DFT results

CaPb<sub>3</sub>I<sub>8</sub>, free-standing 2D crystal, biaxially strained in plane by +1.5%
functional: DFT (PBE)
mean distance to the nearest neighbour: 3.225 Å
height between the outermost atoms: 3.663 Å
shortest distance from Pb to its first shell of neighbours: 3.283 Å
longest distance from Pb to its first shell of neighbours: 3.285 Å

tetragonal Ba<sub>2</sub>ZrTiO<sub>6</sub> (P4/mmm), ε<sub>biax</sub> = -2.25% in the (001) plane, all other strains zero
functional: DFT (PBE)
mean distance to the nearest neighbour: 2.167 Å
shortest distance from Zr to its first shell of neighbours: 2.072 Å
longest distance from Zr to its first shell of neighbours: 2.075 Å

tetragonal Ru<sub>2</sub>Ni (P4/nmm), ε<sub>biax</sub> = +2% in the (100) plane, all other strains zero
functional: r2SCAN meta-GGA
mean distance to the nearest neighbour: 2.595 Å
shortest distance from Ni to its first shell of neighbours: 2.526 Å
longest distance from Ni to its first shell of neighbours: 2.703 Å

orthorhombic ordered LiCl<sub>0.75</sub>Br<sub>0.25</sub> (Cmmm), -3% [100] uniaxial strain, lateral dimensions fixed
functional: DFT (PBE)
mean distance to the nearest neighbour: 2.569 Å
shortest distance from Cl to its first shell of neighbours: 2.536 Å
longest distance from Cl to its first shell of neighbours: 2.619 Å

1T-tin diselenide, applied [11-20]–[1-100] shear of +2.25%
functional: PBE+D3(BJ)
mean distance to the nearest neighbour: 2.713 Å
shortest distance from Sn to its first shell of neighbours: 2.713 Å
longest distance from Sn to its first shell of neighbours: 2.741 Å

4H hexagonal silver, applied [0001]–[11-20] shear of +3%
functional: r2SCAN meta-GGA
mean distance to the nearest neighbour: 2.871 Å
shortest distance from Ag to its first shell of neighbours: 2.871 Å
longest distance from Ag to its first shell of neighbours: 2.942 Å

tetragonal gallium nitride (I-4m2), constrained to the MnN lattice
functional: DFT (PBE)
mean distance to the nearest neighbour: 1.863 Å
mean distance from the Ga site to its 4 nearest neighbours: 1.863 Å

monoclinic ordered In<sub>0.5</sub>Ga<sub>0.5</sub>P (Cm), +1.5% [100] uniaxial strain, lateral dimensions fixed
functional: DFT (PBE)
mean distance to the nearest neighbour: 2.446 Å
shortest distance from P to its first shell of neighbours: 2.368 Å
longest distance from P to its first shell of neighbours: 2.580 Å

Li4PdCdAl2 (R3m), on the lattice of Li4PdCdIn2
functional: DFT (PBE)
mean distance to the nearest neighbour: 2.720 Å
mean distance from the Al site to its 14 nearest neighbours: 3.051 Å

NiO, sheet
functional: DFT (PBEsol)
mean distance to the nearest neighbour: 1.885 Å
height between the outermost atoms: 0.064 Å
lattice constant a: 3.770 Å
mean distance from the Ni site to its 4 nearest neighbours: 1.885 Å

GeWTe<sub>3</sub>, free-standing 2D crystal
functional: DFT (PBEsol)
mean distance to the nearest neighbour: 2.560 Å
height between the outermost atoms: 3.579 Å
lattice constant a: 6.713 Å
mean distance from the W site to its 6 nearest neighbours: 2.783 Å

orthorhombic lithium magnesium phosphate (Pnma), constrained to the LiMnPO<sub>4</sub> lattice
functional: DFT (PBEsol)
mean distance to the nearest neighbour: 1.715 Å
mean distance from the Mg site to its 6 nearest neighbours: 2.145 Å